Simulation summary

Hf3TiN4 (R-3m) by vdW-DF-cx -> average DOS within approximately ±0.2 eV of the Fermi level 0.311 states/eV per atom
monoclinic SrZrCo₄Ge₄ (C2/m, No. 12) by PBE+D2 -> average DOS within approximately ±0.2 eV of the Fermi level 0.684 states/eV per atom
cubic TmCd (Pm3̄m, No. 221), cell parameters taken from TmZn by RPBE (remark: doubtful) -> average DOS within approximately ±0.2 eV of the Fermi level 4.380 states/eV per atom
tetragonal LiAu₃ (I4/mmm, No. 139), biaxial ε∥ = +1.5%, (001) plane by PBE -> average DOS within approximately ±0.2 eV of the Fermi level 0.262 states/eV per atom, average band velocity magnitude at EF 10.23 10⁵ m/s, elastic strain energy 2.643 meV atom⁻¹, half-trace of the in-plane stress tensor (compression negative) 1.542 GPa
trigonal Sn₂GeSi (P3m1, No. 156), +3% [0001] uniaxial strain by LDA -> average DOS within approximately ±0.2 eV of the Fermi level 0.277 states/eV per atom, average band velocity magnitude at EF 4.878 10⁵ m/s, uniaxial stress σ (positive in tension) 2.811 GPa
rhombohedral Hf₂Zr₂C₃N (R3m, No. 160), +1.5% [0001] uniaxial strain by r2SCAN -> average DOS within approximately ±0.2 eV of the Fermi level 0.151 states/eV per atom
orthorhombic NiCr₃C₄ (Pmmm, No. 47) by r2SCAN -> average DOS within approximately ±0.2 eV of the Fermi level 0.364 states/eV per atom, electron spin polarization in an energy window around EF 42.16 %, maximum site-projected spin moment 1.811 μB
ZrTi3Si2Ge2 (Pmm2), at 16 GPa by r2SCAN -> average DOS within approximately ±0.2 eV of the Fermi level 0.480 states/eV per atom
LiBa3N (P63/mmc) by r2SCAN -> average DOS within approximately ±0.2 eV of the Fermi level 0.722 states/eV per atom
body-centered cubic Au by RPBE (remark: doubtful) -> average DOS within approximately ±0.2 eV of the Fermi level 0.290 states/eV per atom
orthorhombic MgPb (Pmma, No. 51) by r2SCAN -> average DOS within approximately ±0.2 eV of the Fermi level 0.394 states/eV per atom, average band velocity magnitude at EF 12.43 10⁵ m/s
D022 VAl₃ (I4/mmm, No. 139), biaxial ε∥ = +1.2%, (001) plane by LDA -> average DOS within approximately ±0.2 eV of the Fermi level 0.257 states/eV per atom, average band velocity magnitude at EF 1.962 10⁵ m/s, elastic strain energy 4.068 meV atom⁻¹, half-trace of the in-plane stress tensor (compression negative) 3.792 GPa